| Compound | Symmetry | Case | Method | Remark | Result |
|---|---|---|---|---|---|
| Mg₄Zn₃Se₅Te₂ | R3m, No. 160 | - | PBEsol | - | V/N 21 Å3/atom |
| alpha-plumbous oxide | - | under uniaxial strain of +2% in the [110] direction | LDA | - | total energy per atom referenced to zero strain 3.140 meV atom⁻¹; uniaxial stress (tension positive) 2.676 GPa |
| NbMo₃ | P2₁/m, No. 11 | - | r2SCAN | - | calculated bandgap energy 0.0 eV |
| PbBeZn₂Te₄ | P3m1, No. 156 | - | BEEF-vdW | - | electron band mass 0.78 m0 |
| TiMnFe2Ir2Al2 | P-4m2 | - | rSCAN | - | electronic density of states near the Fermi level (within about 0.2 eV) 0.341 states/eV per atom; spin polarization P close to the Fermi level 30.67 %; largest single-site spin moment (m_max) 3.262 Bohr magnetons |
| Li₃AgY₄Se₈ | P3̄m1, No. 164 | - | LDA | - | electron band mass 0.41 m0 |
| Cd₈SeS₃Te₄ | Pm, No. 6 | 2 GPa | HSE06 | - | calculated bandgap energy 0.9 eV |
| GaVS₄ | Pnc2, No. 30 | - | LDA | - | calculated bandgap energy 0.0 eV |
| ordered PbS₀.₂₅Te₀.₇₅ | R3̄m, No. 166 | - | r2SCAN | - | V/N 33 Å3/atom |
| CaIn₂Te₄ | I422, No. 97 | -1.5% equibiaxial strain in (001) | r2SCAN | - | V/N 34 Å3/atom |
| TbMnSb₂ | P4/nmm, No. 129 | ε_biax = +2.4% in the (001) plane, all other strains zero | PBEsol+DMFT | - | largest long-lived d-shell local moment in the paramagnetic state 3.494 Bohr magnetons; largest instantaneous d-shell magnetic moment 3.640 Bohr magnetons |
| Ti₃Rh₂Cu₂Al | Pmm2, No. 25 | +2.4% equibiaxial strain in (001) | r2SCAN | - | optical reflectivity at a wavelength of 589 nm 51.16 %; refractive index at a wavelength of 589 nm 3.323; imaginary refractive index (589 nm) 2.920; refractive index at a wavelength of 193 nm 1.237; imaginary refractive index (193 nm) 2.185 |
| Pb3Zn2S5 | R3m | - | r2SCAN+rVV10 | - | a-axis length 3.974 Å; unit-cell edge length c 53.01 Å; density ρ 6.272 g/cm3; average nearest-neighbor distance ⟨dNN⟩ 2.513 Å |
| NbW₃Se₆Te₂ | P6̄m2, No. 187 | under uniaxial strain of -0.8% in the [11̄00] direction | rev-vdW-DF2 | - | electronic density of states near the Fermi level (within about 0.4 eV) 0.260 states/eV per atom; total energy per atom referenced to zero strain 0.449 meV atom⁻¹; uniaxial stress (tension positive) -0.882 GPa |
| FeMg6Ge2 | P-62m | -3% biaxial strain in the (11-20) plane | PBEsol | - | calculated bandgap energy 0.0 eV |
| V₂FeGaN | P4/mmm, No. 123 | - | PET-OMat-S (machine-learned potential) | without LO-TO splitting | highest-frequency Γ mode without LO–TO splitting 644 cm-1 |